InCsS₂ in #140 was studied in GGA-PBEsol, where its θD from elastic constants equals 184.3 K. Within GGA-PBEsol, Sc4In3GaO12 in P-1 is found to have a θD from elastic constants of 483.0 K. Cs3AuCl2 in I4/mmm was studied in rev-vdW-DF2, where its θD from elastic constants equals 114.4 K. NiTiZr₂ in #99 was studied in GGA-PBEsol, where its θD from elastic constants equals 319.7 K. Within rev-vdW-DF2, HgGaCl in P3m1 is found to have a θD from elastic constants of 92.07 K. Within GGA-PBEsol, Ga₂ZnY in #123 is found to have a θD from elastic constants of 364.6 K. Within GGA-PBEsol, GaAlNP in Pmc21 is found to have a θD from elastic constants of 550.9 K. Within GGA-PBEsol, TiNbCSi in Pmm2 is found to have a θD from elastic constants of 467.9 K. Mg6La4CdAg in Fmm2 was studied in GGA-PBEsol, where its θD from elastic constants equals 236.9 K. Within DFT-LDA, LaKO₂ in #194 is found to have a θD from elastic constants of 342.6 K. Within GGA-PBEsol, Ti₂Ge₃C₅ in #156 is found to have a θD from elastic constants of 603.2 K. Within GGA-PBEsol, MoV₂Nb in #216 is found to have a θD from elastic constants of 296.9 K. IrRbS₂ in #166 was studied in SOGGA, where its θD from elastic constants equals 307.3 K. V₃NbC₄ in #25 was studied in GGA-PBEsol, where its θD from elastic constants equals 513.3 K. ordered InAs₀.₅Sb₀.₅ in #25 was studied in GGA-PBEsol, where its θD from elastic constants equals 212.9 K. ZnRhIrTa in #119 was studied in HSE, where its θD from elastic constants equals 364.2 K.